Calculated properties

| compound | functional | Eckart tunnelling correction κ for the highest-energy TS at 100 °C | Eckart tunnelling correction κ for the highest-energy TS at 200 °C | Eckart tunnelling correction κ for the highest-energy TS at 300 °C | Eckart tunnelling correction κ for the highest-energy TS at 400 °C |
|---|---|---|---|---|---|
| gas-phase formation of MoO₂(NH₂NH)Cl and HCl from MoO₂Cl₂ and N₂H₄ by protonolysis | ωB97M-V//ωB97X-D3(BJ) | 1 | 1 | 1 | 1 |